First-principles data

We ran RPBE-D3(0) on r2SCAN+rVV10 geometries on one nitrogen atom on free-standing single-layer hexagonal BN containing a single boron vacancy (remark: r2SCAN+rVV10 missed the one such barrier measured; only between two bound sites, not for getting free; leaving the opening costs more; changing places with one of the sheet's atoms may be far easier; partly strain, at r2SCAN+rVV10's lattice constant) and found that its penetration barrier through the sheet from the landing site is 0.74 eV.
When one Ga atom on free-standing pristine monolayer 1H-MoSe2 is calculated with HSE06+rVV10 on r2SCAN+rVV10 geometries (remark: not checked against measurements), the penetration barrier through the sheet from the landing site is 2.93 eV.
We ran RPBE on r2SCAN+rVV10 geometries on one Zr atom on free-standing graphene with a divacancy whose 4 rim atoms are alternately substituted by N and O (remark: not checked against measurements; a trap on the path costs more to leave; assumes that the spin changes freely; leaving the opening costs more) and found that its penetration barrier through the sheet from the landing site is 2.90 eV.
We ran HSE06+rVV10 on r2SCAN+rVV10 geometries on one Bi atom on a free-standing 1H-MoTe2 sheet with an isolated Mo vacancy (remark: not checked against measurements; a trap on the path costs more to leave; leaving the opening costs more) and found that its penetration barrier through the sheet from the landing site is 1.11 eV.
When one Mn atom on free-standing graphene with a divacancy is calculated with rev-vdW-DF2 on r2SCAN+rVV10 geometries (remark: not checked against measurements; leaving the opening costs more), the penetration barrier through the sheet from the landing site is 0.24 eV.
When single Cu atom on unsupported graphene with a six-carbon pore, one hexagon in size, whose 6 pore-edge atoms are substituted by O is calculated with RPBE on r2SCAN+rVV10 geometries (remark: not checked against measurements), the penetration barrier through the sheet from the landing site is 0.46 eV.
When one Cs atom on a free-standing 1H-WS2 sheet with an isolated W vacancy is calculated with r2SCAN+rVV10 (remark: not checked against measurements), the penetration barrier through the sheet from the landing site is 6.23 eV.
We ran RPBE on r2SCAN+rVV10 geometries on one W adatom on unsupported graphene with one missing C atom, under 2% biaxial tension (remark: not checked against measurements; leaving the opening costs more) and found that its penetration barrier through the sheet from the landing site is 3.87 eV.
When Cd adatom on a free-standing 1H-WS2 monolayer containing a single top-layer S vacancy is calculated with HSE06+rVV10 on r2SCAN+rVV10 geometries (remark: not checked against measurements; assumes that the spin changes freely), the penetration barrier from above, relative to the landing site is 6.76 eV and the crossing barrier from the lower face to the upper face, with the landed adatom as initial state is 6.58 eV.
When Pd/1T-PtS2 monolayer with one upper-face S monovacancy (one Pd atom, no substrate) is calculated with rev-vdW-DF2 on r2SCAN+rVV10 geometries (remark: not checked against measurements), the penetration barrier from above, relative to the landing site is 3.54 eV and the crossing barrier from the lower face to the upper face, with the landed adatom as initial state is 2.05 eV.
We ran RPBE on r2SCAN+rVV10 geometries on one Ni atom on free-standing graphene with a single C vacancy, at 4% biaxial tension (remark: not checked against measurements; leaving the opening costs more) and found that its penetration barrier through the sheet from the landing site is 1.18 eV.
When one Mg atom on free-standing monolayer 1H-TaS2 with O in place of one S of the upper face is calculated with rev-vdW-DF2 (remark: not checked against measurements), the penetration barrier from above, relative to the landing site is 3.73 eV and the crossing barrier from the lower face to the upper face, with the landed adatom as initial state is 3.45 eV.